Calculated properties

Calculations on a surface Ru atom (bonded to 9 Ru, and to C of the adsorbate; 0.1 Å above the adsorbate-free surface's top heavy atom; one of 2 alike) beside intact adsorbed CF2 on pristine ruthenium (0001) substrate (coverage 0.99 per nm²) with RPBE ΔSCF on r²SCAN+rVV10 geometries (remark: its lab check passed, but had no case like this) yield a core-level Ru 3d5/2 binding energy (from the Fermi level, calibrated to one measured line) of 279.69 eV and a core-level Ru 3d5/2 binding-energy shift (relative to the substrate's own line) of -0.30 eV.

With r²SCAN+rVV10, we obtain for the reaction SiH3Cl(g) → SiH2Cl* + H* (dissociative adsorption) at neighbouring atoms of two dimers in one row (bare Si and bare Si) on 2×1-reconstructed clean Si(001) (2.36 nm² cell) a zero-point correction to the activation barrier (from the adsorbed state) of -0.06 eV, a zero-point correction to the transition-state energy (relative to the separated reactants) of -0.03 eV and a zero-point correction to the adsorption energy before reaction of 0.02 eV.

Calculations on the gas-phase ion-pair formation e⁻ + POI2 → POI⁺ + I⁻ + e⁻ with CCSD(T)//ωB97X-D3(BJ) (remark: not checked against measurements) yield a thermochemical threshold energy at 0 K of 7.19 eV.

Calculations on the reaction MoO2Cl2 → MoO2Cl* + Cl* at a full inhibitor layer of pivalic acid (bound by tBuCOOH → C5H9O* + O* + ½ H2; 2.6 per nm²) on clean (110) surface of molybdenum (1.54 nm² cell, gas at 10 Pa) with transition-state theory on optB88-vdW//r²SCAN+rVV10 (remark: not checked against measurements; from a constrained structure, not a true saddle; the top may be a constrained point on the way into the layer; with estimated vibrations) yield a log10 of the rate constant of the reaction from the adsorbed state in s⁻¹ (400 °C) of 8.3.

Calculations on the gas-phase reaction [SrBr2]2 → 2 SrBr2 with ωB97M-V//PBE0-D3(BJ) (remark: not checked against measurements) yield a dissociation enthalpy at 298 K of 224.0 kJ/mol, a Gibbs energy of reaction at 298 K and 1 bar of 170 kJ/mol, a Gibbs energy of reaction at 500 K and 1 bar of 130 kJ/mol and a Gibbs energy of reaction at 700 K and 1 bar of 91 kJ/mol.

Calculations on a Ga atom (bonded to 3 C, and to O of the surface) of intact adsorbed GaMe3 on bare, unpassivated (-111) surface of the monoclinic polymorph of HfO2 (coverage 0.76 per nm²) with PBEsol ΔSCF on r²SCAN+rVV10 geometries (remark: not checked against measurements) yield a core-level Ga 2p3/2 binding-energy shift (relative to Ga bonded to 3 C in gaseous GaMe3) of -1.82 eV.

With PBEsol on rescaled r²SCAN geometries, we obtain for B trapped at a vacancy of Ni in Ni3Si [Pm-3m] (remark: not checked against measurements) a log10 of the vacancies per host atom needed to trap half of the B (100 °C) of -23.3, a log10 of the vacancies per host atom needed to trap half of the B (400 °C) of -13.7 and a log10 of the vacancies per host atom needed to trap half of the B (800 °C) of -9.3.

Calculations on electron attachment to an isolated CuCl(NH2) molecule with dissociation into neutral CuCl and the NH2⁻ anion with ωB97M-V//ωB97X-D3(BJ) (remark: not checked against measurements; the double hybrid and the other functionals disagree) yield a thermochemical threshold energy at 0 K of 1.60 eV.

Calculations on SiCl2(a) → SiCl(a) + Cl(a) on the Ir(111) facet with r²SCAN+rVV10//rev-vdW-DF2 (remark: the same calculation in rev-vdW-DF2 missed its lab check) yield an activation barrier from the adsorbed reactant of 0.22 eV and an energy of the transition state relative to the gas-phase reactant of -3.97 eV.

With PBEsol, we obtain for an anatase TiO2/ZrO2 (001) superlattice (1 and 1 cation planes in turn, stress-free, space group C2, the ideal anatase cell's axes a ≤ b) (remark: the same calculation in PBEsol on the r2SCAN+rVV10 structure missed its lab check) an optical permittivity along a of 5.36, an optical permittivity along b of 5.36 and an optical permittivity along c of 5.03.

Calculations on MoCl5 on unpassivated NiAl(110) (coverage 1.08 per nm², intact) with rev-vdW-DF2 yield a shortest bond from adsorbate Mo to surface Ni of 2.53 Å.

With r²SCAN+rVV10, we obtain for the reaction O-SiH3* + O3 → O-SiH2(OOOH)* (oxidant's insertion; following O-H* + SiH3(NiPr2) → O-SiH3* + HNiPr2; the grafted Si is bonded to one O of the surface) on α-cristobalite SiO2(101) with 4.9 single Si-OH groups per nm² (1.63 nm² cell) a Bader charge of the reacting Si atom at the transition state of 2.79 e and a Bader charge of the reacting H atom at the transition state of -0.24 e.

With rev-vdW-DF2//r²SCAN+rVV10, we obtain for the reaction HCl(g) → HCl(surface, split or whole) on initially clean (10-10) facet of wurtzite-phase ZnO with HCl adsorbed to an areal density of 0.7 × 10¹⁴ cm⁻² (1.34 nm² cell) (remark: not checked against measurements) a mean reaction energy (from zero up to this coverage) of -1.97 eV.

Calculations on the reaction Si-N + CH3OH → Si-OCH3 + H-N of one molecule with one Si-N bond in amorphous hydrogenated silicon nitride (SiN:H) with 20 atomic percent hydrogen (simulation cell Si44N62H26) (at one 1.76 Å bond picked as typical, with the attacked Si bonded to 4 N, and the leaving N to 3 Si at angles of 120° and 122° to the bond) with PBE0-D3(BJ) on r²SCAN+rVV10 geometries (remark: the glass is a bond-switching model) yield a computed gap of the cell at Γ (before the molecule comes) of 6.19 eV and a computed gap of the cell at Γ (with the molecule beside it, before it reacts) of 6.10 eV.

Calculations on a Ga atom (neighbours O at 1.78, 1.84, 1.87 and 1.89 Å; nearest metal In at 2.81 Å) in InGaZnO4 (amorphous, quench rate = 270 K/ps) (defect-free, quenched sample 1) with r²SCAN ΔSCF (remark: not checked against measurements; a learned potential made the glass) yield a core-level Ga 2p binding-energy shift (relative to its element's mean in the defect-free film) of 0.17 eV.

With optB88-vdW//rev-vdW-DF2, we obtain for the dissociation NO* → N* + O* on N/Ti-terminated TiN(100) (remark: the same calculation in rev-vdW-DF2 missed its lab check) an activation barrier from the adsorbed reactant of 0.92 eV.

With r²SCAN-D4//PBE0-D3(BJ), we obtain for gaseous ReBr3 an energy of the triplet relative to the quintet of 33.1 kJ/mol and an energy of the broken-symmetry singlet relative to the quintet of 49.1 kJ/mol.

Calculations on B-doped wurtzite AlN with B on 4.17% of cation sites ((0001) film at -2% biaxial strain, one quasi-random Al46B2N48 cell) with HSE06 on r²SCAN+rVV10 geometries (remark: this method missed its lab check) yield a computed band gap (counting any defect levels) of 6.02 eV.

With r²SCAN, we obtain for an O atom (neighbours Ga at 1.78 Å (which has 3 O), Ga at 1.92 Å (5 O), Ga at 1.94 Å (5 O); 3.02 Å from the defect) at an O vacancy holding one H (charge 0; as H on metal; the missing O was bonded to 3 Ga; nearest metals Ga at 1.1 Å, Ga at 1.8 Å, Ga at 3.0 Å, Ga at 3.5 Å and Ga at 3.7 Å) in a-Ga2O3 (remark: not checked against measurements; a learned potential made the glass; this form is never the stable one in HSE06) an isotropic ¹⁷O hyperfine coupling of -46.1 MHz, a principal ¹⁷O hyperfine value (smallest in size) of -31.6 MHz, a principal ¹⁷O hyperfine value (middle in size) of -32.0 MHz and a principal ¹⁷O hyperfine value (largest in size) of -74.7 MHz.

Calculations on Ca-doped wurtzite Zn0.67Mg0.33O with Ca on 4.17% of cation sites (stress-free, one quasi-random Zn30Mg16Ca2O48 cell) with r²SCAN (remark: not checked against measurements) yield a longitudinal sound speed along c at open circuit of 6.72 km/s.

Calculations on O atom loss from gaseous AsO(OH) to form As(OH) with PBE0-D3(BJ)//ωB97X-D3(BJ) (remark: not checked against measurements) yield a bond dissociation energy at 0 K of 5.40 eV.

With r²SCAN ΔSCF on HSE06 geometries, we obtain for an O atom (bonded to 3 Al at 1.76 to 1.86 Å; 2.9 Å from the defect's centre; 1.3 Å into the amorphous Al2O3 from the interface at the N face (000-1) of Al0.25Ga0.75N) at an O vacancy (charge 0; 3.9 Å into the amorphous Al2O3 from the interface at the N face (000-1) of Al0.25Ga0.75N) in a stack of Al2O3 on (0001)-oriented Al0.25Ga0.75N (remark: atoms' shifts narrowly missed their lab check; one small model of the interface; the glass has partly ordered) a core-level O 1s binding-energy shift (relative to the same atom without the defect) of -0.33 eV.

With r²SCAN + T-matrix and Boltzmann transport, we obtain for substitutional F on the P site (FP) in indium phosphide (InP) (charge +2, F relaxed off the site, no free-carrier scattering) (remark: this method missed its lab check on dopants that give free carriers; the defect's scattering is probably a little low; rough, as a distortion around the defect is nearly unstable) a threshold defect concentration (lowering the lattice thermal conductivity at 300 K by 10%) of 3.1e+17 cm⁻³ and a threshold defect concentration (lowering the lattice thermal conductivity at 300 K by 50%) of 9.5e+18 cm⁻³.

With RPBE on rescaled r²SCAN geometries, we obtain for copper dialuminide (CuAl2) [No. 140] (remark: not checked against measurements) a bulk ballistic conductance per area at 300 K (along [001]) of 1.13 ×10¹⁵ S/m².